Computed values

As measured, the (110) surface of InP (F-43m) has a surface energy of 0.86 J/m² (single crystal, (110) face, indentation bend fracture).
Q: What does PBE give for the (110) surface of zinc-blende InP [F-43m] (8.3 Å film) (remark: doubtful: it includes the strain energy of another functional's geometry)?
A: The surface energy per unit area is 0.57 J/m².

Task: estimate the PBE result for the (100) tetragonal WGeSi surface [I4mm] (6.5 Å film) (remark: doubtful: it includes the strain energy of another functional's geometry).
Answer: surface energy per unit area 2.27 J/m²

Q: What does PBE+D3 give for the (100) orthorhombic HInO2 surface [Pmn2_1] (6.7 Å film) (remark: doubtful: it includes the strain energy of another functional's geometry)?
A: The surface energy per unit area is 1.21 J/m².

Experimentally, In (I4/mmm) has a mean surface energy of 0.63 J/m² (generally measured just below melting point).
Task: estimate the PBE result for the (110) bcc In surface (10.8 Å film).
Answer: surface energy per unit area 0.29 J/m²

Task: estimate the SevenNet-l3i5 (machine-learned potential) result for the (010) monoclinic CaZrCo4Si4 surface [C2/m] (7.6 Å film).
Answer: surface energy per unit area 1.76 J/m²

Task: estimate the r2SCAN result for the (100) orthorhombic Ru2CoCuAl2 surface [Cmmm] (4.1 Å film) (remark: doubtful: it includes the strain energy of another functional's geometry).
Answer: surface energy per unit area 2.20 J/m²

Q: What does r2SCAN give for the (10-10) trigonal Co2NiSi6 surface [P-3m1] (13.2 Å film) (remark: doubtful: it includes the strain energy of another functional's geometry)?
A: The surface energy per unit area is 2.08 J/m².

Q: What does PBEsol give for the (100) tetragonal La2Rh2Cd surface [P4/mbm] (11.4 Å film)?
A: The surface energy per unit area is 1.09 J/m².

Q: What does r2SCAN+SOC give for the (010) monoclinic ordered Sc0.25In0.5Al0.25N surface [Cm] (3.4 Å film) (remark: doubtful: it includes the strain energy of another functional's geometry)?
A: The surface energy per unit area is 1.39 J/m².

Q: What does PET-OMat-S (machine-learned potential) give for the (11-20) rhombohedral CaPbTe2 surface [R-3m] (4.5 Å film)?
A: The surface energy per unit area is 0.26 J/m².

Q: What does PBE give for the (11-20) trigonal TaSi2C2Sn surface [P3m1] (4.7 Å film)?
A: The surface energy per unit area is 1.60 J/m².

Q: What does r2SCAN+D3(BJ) give for the (110) monoclinic SrZn2N2 surface [P2/m] (10.2 Å film) (remark: doubtful: it includes the strain energy of another functional's geometry)?
A: The surface energy per unit area is 0.35 J/m².